Simulation summary

ErGa3 [Pm-3m] was studied in PBEsol with the coupling to phonons, where its electronic specific heat coefficient γ equals 6.63 mJ/(mol K²).
Mo3Tc2Si3 [I4/m] was studied in PBEsol with the coupling to phonons, where its electronic specific heat coefficient γ equals 36.38 mJ/(mol K²).